Computed values

LaGa3O3 (space group Pc, monoclinic) by DFT-r2SCAN -> magnetic moment per atom 0.0 μ_B/atom
Fe6WO12 (space group R-3) by DFT-HSE06 -> computed E_gap 3.2 eV
BaSi2As2 (space group P42mc, tetragonal) by the Wannier-Mott model (on r2SCAN's masses and permittivity) (remark: by the Wannier-Mott model) -> computed E_b of the optical-gap exciton 0.02 eV
NiScSe (space group P-3m1) by r2SCAN+rVV10 -> mass density 4.91 g/cm³, decomposition energy (negative if stable) 353 meV/atom, atomisation energy per atom 4.88 eV/atom, electronic density of states at the Fermi level N(E_F) 0.42 per eV per atom